BaEuH2Cl2 (space group Imma)
functional: B3PW91
largest single-site spin moment (m_max): 6.714 Bohr magnetons

Pt3In2 (space group P63/mmc), Pd_{Pt} center, 1 in 24
functional: DFT (LDA)
remark: doubtful
N(E) within ~0.4 eV of E_F: 0.225 states/eV per atom

Ba5Au2Ga (space group I4/mcm), v_{Ga}^{0} center, 32-atom cell, from the pure elements
functional: DFT (r2SCAN)
E_form: 1.2 eV

Nb9Mo7 (space group Pm-3m), Zr substituting for Nb (next to 8 Nb), 1 in 18
functional: PET-MAD-S 1.6 (machine-learned potential)
energy of substitution: 0.1 eV

C15 TiCr2, Ca_{Cr} center, 1 in 16
functional: PET-OMat-S (machine-learned potential)
energy of substitution: 4.9 eV

Fe3Pt5Ni2 (space group P2/m)
functional: MACE-MPA-0 (machine-learned potential)
bulk elastic modulus: 212 GPa

Pt4Sn (100) surface (space group I4/m), 9.4 Å film
functional: r2SCAN+SOC
workfunction: 5.1 eV

ordered In0.2Al0.8P0.2Sb0.8 (100) surface (space group I-4), 14.4 Å film
functional: DFT-PBEsol
CBM depth below vacuum: 4.4 eV

Co2NiGa3 (space group P4/mmm)
functional: TM
N(E) within ~0.4 eV of E_F: 0.529 states/eV per atom

ordered Mg0.375Zn0.625S0.875Se0.125 (space group P3m1), v_{Mg}^{0} center (site 1 of 3), 48-atom cell
functional: DFT-PBEsol
remark: doubtful: the moment doesn't fit the electron count, so bands are partly filled on this k-mesh
calculated largest energy gap near the Fermi level: 1.800 eV
calculated gap between the highest occupied and lowest unoccupied levels: 0.000 eV

UPt5 (space group F-43m)
functional: r2SCAN-L
calculated E_g: 0.0 eV
expt.: band gap = 0 eV (AuBe5 type, C15b, a metal, no gap)

Zr2TiC3 (space group I4/mmm), neutral H interstitial, 30-atom cell
functional: SCAN+rVV10
N(E) within ~0.4 eV of E_F: 0.155 states/eV per atom

V3Ru2 (space group P4/mmm)
functional: hybrid DFT (HSE06)
remark: doubtful: it includes the strain energy of another functional's geometry
E_f: -0.4 eV atom⁻¹

Cu3SbS4 (space group P-43m)
functional: DFT-PBEsol
N(E) within ~0.4 eV of E_F: 0.358 states/eV per atom

Ca4Mg2CoRh3 (space group C2)
functional: MACE-MPA-0 (machine-learned potential)
bulk elastic modulus: 53 GPa

MgLa2HfO6 (space group R-3)
functional: BEEF-vdW
remark: doubtful: it includes the strain energy of another functional's geometry
E_f: -3.4 eV atom⁻¹